r2SCAN gives GaAlAs2 (P-4m2) with Se on 6.25% of the As sites (1.4×10²¹ cm⁻³) (ordered alloy, periodic array of neutral dopants, at the undoped r2SCAN lattice, no spin-orbit coupling) (remark: not checked against measurements) an energy of the conduction valley at Γ relative to the band edge (undoped host) of 0.074 eV, a change on doping in the energy of the conduction valley at Γ relative to the band edge of -0.056 eV, an energy of the conduction valley at 0.94 of the way from Γ to M relative to the band edge (undoped host) of 0.303 eV and a change on doping in the energy of the conduction valley at 0.94 of the way from Γ to M relative to the band edge of 0.032 eV.
r2SCAN predicts that diamond-structure Ge (Fd-3m) in which Zn replaces 1.56% of the atoms (N_Zn = 6.8×10²⁰ cm⁻³) (periodically repeated neutral dopants, lattice constants fixed at the undoped r2SCAN values, no SOC, L-point conduction band edge) (remark: not checked against measurements) has an energy of the conduction valley at Γ relative to the band edge (undoped host) of -0.061 eV, a change on doping in the energy of the conduction valley at Γ relative to the band edge of 0.028 eV, an energy of the conduction valley at 0.81 of the way from Γ to X relative to the band edge (undoped host) of 0.346 eV and a change on doping in the energy of the conduction valley at 0.81 of the way from Γ to X relative to the band edge of -0.010 eV.
r2SCAN predicts that Zn-doped Ge (Fd-3m, 3.12 at.% substitutional Zn, 1.4×10²¹ cm⁻³) (periodically repeated neutral dopants, lattice constants fixed at the undoped r2SCAN values, no SOC, L-point conduction band edge) (remark: not checked against measurements) has an energy of the conduction valley at Γ relative to the band edge (undoped host) of -0.061 eV, a change on doping in the energy of the conduction valley at Γ relative to the band edge of 0.038 eV, an energy of the conduction valley at 0.81 of the way from Γ to X relative to the band edge (undoped host) of 0.346 eV and a change on doping in the energy of the conduction valley at 0.81 of the way from Γ to X relative to the band edge of -0.025 eV.
LAK on r²SCAN geometries gives Zn-doped GaAlAs2 (P-4m2, 3.12% of Ga sites substituted, 3.4×10²⁰ cm⁻³) (chemically ordered alloy, periodic neutral impurities, r2SCAN lattice of the undoped host, spin-orbit coupling neglected) (remark: not checked against measurements) an energy of the conduction valley at Γ relative to the band edge (undoped host) of 0.144 eV, a change on doping in the energy of the conduction valley at Γ relative to the band edge of -0.002 eV, an energy of the conduction valley at 0.94 of the way from Γ to M relative to the band edge (undoped host) of 0.248 eV and a change on doping in the energy of the conduction valley at 0.94 of the way from Γ to M relative to the band edge of -0.005 eV.
LAK on r²SCAN geometries gives GaAlAs2 (P-4m2) with Mg on 3.12% of the Al sites (3.4×10²⁰ cm⁻³) (ordered alloy, periodic array of neutral dopants, at the undoped r2SCAN lattice, no spin-orbit coupling) (remark: not checked against measurements) an energy of the conduction valley at Γ relative to the band edge (undoped host) of 0.144 eV, a change on doping in the energy of the conduction valley at Γ relative to the band edge of -0.004 eV, an energy of the conduction valley at 0.94 of the way from Γ to M relative to the band edge (undoped host) of 0.248 eV and a change on doping in the energy of the conduction valley at 0.94 of the way from Γ to M relative to the band edge of 0.006 eV.